Calculations on the neutral Rh vacancy (V_Rh) (4-fold site) in ScRh₆As₄ (space group P6̄m2) (33-atom cell, from the pure elements) with optB88-vdW (remark: doubtful: it includes the strain energy of another functional's geometry) yield a defect formation energy of 0.34 eV.
With PBEsol, we obtain for neutral C at an interstitial site (Cᵢ) in NpNi₂Si₂ (space group I4/mmm) (40-atom cell) a maximum atomic displacement in the host lattice of 0.533 Å.
With DD-RSH-CAM, we obtain for ilmenite-type MgSiO₃ a calculated widest band gap in the vicinity of the Fermi level of 10.43 eV and a calculated energy of the lowest unoccupied state relative to the highest occupied state of 10.43 eV. As measured, MgSiO3 (enstatite, Pbca) has a band gap of 8.8 eV (300 K, normal-incidence specular reflectance).
With HISS, we obtain for the neutral In vacancy (V_In) (site 3 of 6) in In₆Ga₂Te₃Se₅ (space group P3m1) (48-atom cell) a largest on-site spin moment of 0.098 μB.
With r2SCAN, we obtain for a neutral N vacancy in Ta4Al2CN (space group P-3m1) (32-atom cell) a density of states N(E) averaged over approximately EF ± 0.4 eV of 0.354 states/eV per atom.
Calculations on Sc₂BiSbTe₆ (space group Pm) with rVV10 yield a wavenumber of the lowest-lying optical phonon at the Brillouin zone centre (negative if imaginary) of 39.33 cm-1.
With PET-OMat-S (machine-learned potential), we obtain for the neutral Ti vacancy (V_Ti) (site 4 of 5) in ordered Hf₀.₃₇₅Ti₀.₆₂₅Si (space group Pm) (32-atom cell, from the pure elements) a defect formation energy of 3.15 eV.
With LDA, we obtain for PdAu5InSb (space group Amm2) a ΔEf of -0.11 eV/atom.
Calculations on the neutral Fe vacancy (V_Fe) (site 1 of 4) in Fe₇Ni (space group R3̄m) (32-atom cell, Fe-rich) with PBEsol yield a defect formation energy of 2.31 eV.
Calculations on YNiZn₃ (100) (space group P2₁/m) (12.1 Å film) with vdW-DF (remark: doubtful: it includes the strain energy of another functional's geometry) yield an E_surf of 1.27 J/m^2.
Calculations on Mg₃Pb₁₂Te₂S₁₀Se₃ (space group P1) (far pair) with PBEsol yield a pair association energy (negative favors association) of -0.038 eV.
Calculations on Ba₃Sr₄ (space group I4/mmm) with PBEsol yield a ΔEf of 0.00 eV/atom.